orthorhombic CaMg14FeO16 (Pmmm)
functional: r2SCAN+U
Vzz at the Ca nucleus: -3.84 ×10²¹ V/m²
(Vxx − Vyy)/Vzz at the Ca site: 0.03
absolute value of the nuclear quadrupole coupling constant of calcium: 3.79 MHz
highest NQR transition frequency for Ca: 0.811 MHz
Vzz at the Fe nucleus: 13.7 ×10²¹ V/m²
(Vxx − Vyy)/Vzz at the Fe site: 0.24

hexagonal ThCd3 (P6_3/mmc)
functional: r²SCAN
Vzz at the Th nucleus: 12.6 ×10²¹ V/m²
(Vxx − Vyy)/Vzz at the Th site: 0.00
absolute value of the nuclear quadrupole coupling constant of thorium: 944 MHz
highest NQR transition frequency for Th: 283 MHz
Vzz at the Cd nucleus: 7.85 ×10²¹ V/m²
(Vxx − Vyy)/Vzz at the Cd site: 0.73